Computed values

Calculations on NiAs-type ScTe (space group P63/mmc) (-1% biaxial strain in the (10-10) plane) with SevenNet-0 (machine-learned potential) yield an energy difference ΔE with respect to the unstrained lattice of 1.260 meV atom⁻¹ and an avg. in-plane stress (+ = tension) of -0.789 GPa. With LDA, we obtain for HgGaCl₄ (space group #2) (+2.4% [100] uniaxial strain, lateral dimensions fixed) an energy difference ΔE with respect to the unstrained lattice of 1.564 meV atom⁻¹ and a uniaxial stress (+ tensile, − compressive) of 0.835 GPa. Calculations on RuF₂Br₂ (space group #65) with HISS (remark: not the ground state) yield a magnetic moment of 0.40 μB per atom. Calculations on hexagonal WC (-2.4% [11̄00] uniaxial strain) with GGA-PBEsol yield a density of states within about 0.2 eV of the Fermi energy of 0.138 states/eV per atom, an energy difference ΔE with respect to the unstrained lattice of 11.85 meV atom⁻¹ and a uniaxial stress (+ tensile, − compressive) of -15.52 GPa. Calculations on ScNi₂InN (space group #123) with PBEsol+DMFT yield a largest screened d-shell local moment in the paramagnetic phase of 0.142 μB, a largest unscreened (instantaneous) d-shell local moment of 1.049 μB and a QP mass enhancement of 1.420. With r²SCAN, we obtain for CoTi₂Si₂ (space group #12) a density of states within about 0.2 eV of the Fermi energy of 0.723 states/eV per atom. With GGA-PBEsol, we obtain for CoNiCu₃ (space group #44) (at 10 GPa) a maximum first-shell Co–neighbour separation r_max of 2.475 Å and a relative change in volume ΔV/V_0 of -4.626 %. Calculations on WCu₂Co (space group #166) with PET-OMat-S (machine-learned potential) yield an elastic modulus C11 of 249.0 GPa, an elastic modulus C12 of 220.6 GPa, an elastic modulus C13 of 97.11 GPa, an elastic modulus C33 of 298.9 GPa and an elastic modulus C44 of 63.08 GPa. With r2SCAN+rVV10, we obtain for YbPt (space group Pm-3m) a density of states within about 0.2 eV of the Fermi energy of 0.210 states/eV per atom and an avg. Fermi velocity v_F of 3.003 10⁵ m/s. With GGA-PBEsol, we obtain for Sc₂Hg₃Sb₄ (space group #215) (+1.2% [110] uniaxial strain) an electron effective mass of 0.40 m0. With r2SCAN+D3(BJ), we obtain for HfOBr₂ (space group #160) (at 0.5 GPa) a cell volume per atom of 20.1 A^3/atom. With SevenNet-0 (machine-learned potential), we obtain for MoNi₇ (space group #225) (remark: without LO-TO splitting) a maximum zone-center phonon frequency (no LO-TO splitting) of 283 cm-1. Calculations on ZrTi₂S₃Se₃ (space group #8) with HSE06+D3(BJ) yield a calculated energy gap of 0.43 eV. Calculations on Pb₂CdSnS₄ (space group #160) with HSE yield a ΔH_f of -0.50 eV per atom. With GGA-PBEsol, we obtain for Cu₆Sn (space group #166) a cell volume per atom of 12.8 A^3/atom. With mBEEF, we obtain for Cs2TlBr3 (space group Immm) an electron effective mass of 0.76 m0.